DFT results

According to r²SCAN, body-centered cubic elemental rubidium (after r2SCAN structural relaxation) has a ⟨vF⟩ of 7.89 ×10⁵ m/s.
At the DLPNO-CCSD(T)/CBS//B3LYP-D4 plus ωB97M-V/SMD solvation with no outer waters level, the reaction [HfF5(OH)]²⁻ + HF ⇌ [HfF6]²⁻ + H2O in aqueous solution (remark: not checked against measurements, and ωB97M-V/SMD's mean absolute error on binding constants is 8.1 log units) shows a base-10 logarithm of the equilibrium constant at 25 °C of 11.6.
At the PBEsol on r2SCAN geometries level, interstitial Ru in amorphous Al3O3N (defect charge -1, EF at mid-gap, mean over cells (lowest-energy site in each)) (remark: not checked against measurements; a learned potential made the glass) shows an incorporation energy with respect to bulk Ru of 5.56 eV and a solution energy relative to a free ruthenium atom of -2.20 eV.
At the r2SCAN+rVV10 level, one HF molecule in borophosphosilicate glass with three B and two P to 14 Si (modelled as Si28B6P4O75) (at one cell's bottleneck, in a ring of 5 Si, 1 B, 1 P and 7 O atoms, centred 2.23 Å from the nearest atom of the undisturbed glass, closest contact H to O 1.66 Å, at the transition state) (remark: the glass is a bond-switching model; for the intact gas, which may also react with the glass) shows a highest harmonic eigenfrequency of the guest with the glass immobilised of 3530 1/cm, a harmonic wavenumber ν̃ of the 2nd highest guest mode in a rigid glass matrix of 790 1/cm, an ω_harm of the guest (3rd highest mode, fixed host) of 620 1/cm, a 4th highest harmonic eigenfrequency of the guest with the glass immobilised of 260 1/cm and a 5th highest harmonic eigenfrequency of the guest with the glass immobilised of 200 1/cm.
At the r2SCAN with semicore states level, a Ga atom (bonded to 5 O at 1.84 to 2.06 Å) in a-In–Ga–Zn–O with cation ratio In:Ga:Zn = 1:2:1 (non-defective cell, melt-quench realization 2) (remark: such values missed their lab check; a learned potential made the glass; the sign means little, as η is near 1) shows a ⁷¹Ga C_Q of -14.0 MHz.
At the transition-state theory on rev-vdW-DF2//r2SCAN+rVV10 level, the reaction Hf(NMe2)4 → Hf(NMe2)3* + NMe2* (Hf(NMe2)4 = tetrakis(dimethylamido)hafnium) at a full inhibitor layer of (dimethylamino)trimethylsilane (bound by SiMe3(NMe2) → SiC5H14N* + ½ H2; 2.0 per nm²) on bare Mo(110) (1.54 nm² cell, gas at 10 Pa) (remark: not checked against measurements; the inhibitors move aside, over an unknown barrier; with estimated vibrations) shows a decadic logarithm of the rate coefficient in s⁻¹ for reaction out of the adsorbed state at 250 °C of -4.5.
At the r2SCAN-D4//ωB97X-D3(BJ) level, the dissociative (e,2e) ionization of gas-phase TaF2(NH2) to NH2⁺ and neutral TaF2 (remark: not checked against measurements; a ground state's spin is unsure) shows a thermodynamic threshold energy at 0 K of 15.37 eV.
According to r2SCAN with semicore states, an O atom (bonded to 1 In, 1 Ga and 1 Zn at 1.84 to 2.14 Å) in low-density amorphous InGaZnO4 (4.75 g/cm³) (non-defective cell, melt-quench realization 1) (remark: such values missed their lab check; a learned potential made the glass) has a ¹⁷O quadrupolar coupling constant C_Q of 4.12 MHz.
According to PBE0-D3(BJ), gaseous Cr(guan)3 (guan: N,N'-diisopropyl-2-dimethylamidoguanidinato) has a minimum Cr-N distance from the central atom to a ligand of 2.039 Å, a d_max(Cr-N), center to ligand of 2.086 Å, an intrinsic atomic orbital charge on the central Cr of 1.35 e and a QTAIM charge on the central Cr of 1.76 e.
At the r2SCAN+rVV10 level, HCl/Si(100)-(2×1)-Br (one Br bonded to each dimer atom) (adsorbed without dissociation, 0.85/nm²) shows a substrate deformation energy E_def,sub of 0.00 eV, a ΔE_def of the adsorbate of 0.00 eV, an interaction term of the adsorption energy, with adsorbate and surface in their deformed geometries of -0.20 eV, a nonlocal vdW term of the adsorption energy of -0.09 eV, a zero-point energy change upon adsorption (ΔZPE) of 0.02 eV and a harmonic wavenumber of the highest-frequency adsorbate mode of 2902 1/cm.
At the r2SCAN-D4//ωB97X-D3(BJ) level, the gas-phase dissociative electron attachment e⁻ + SiMe3(CH2Ph) → SiMe2(CH2Ph)⁻ + CH3 (remark: not checked against measurements) shows a thermodynamic threshold energy at 0 K of 2.57 eV.
At the ωB97M-V/SMD//B3LYP-D4 level, the aqueous cleavage of the Si-C bond of Si(CH2SiH3)F2-CH2SiH3 (a cluster model of SiC or SiCO) by OH⁻ (3 further explicit waters, etchant at 1 mol/L, associative path) (remark: this method missed its lab check) shows a Δ‡G at 25 °C (greatest increase from the reactants or any preceding local minimum) of 121.2 kJ mol⁻¹, a lg(k/s⁻¹) per bond from Eyring theory at 25 °C and c(etchant) = 1 mol/L of -8.4 and a decimal logarithm of the second-order Eyring rate coefficient per bond in dm³ mol⁻¹ s⁻¹ at 25 °C and infinite dilution of -3.9.